DFT results

| Formula | Space group | Functional | Remark | Energy of mixing from Rh and Cu in the Fm-3m structure [meV/atom] |
|---|---|---|---|---|
| CuRh3 | Pm-3m | rSCAN | doubtful: it includes the strain energy of another functional's geometry | 93.12 |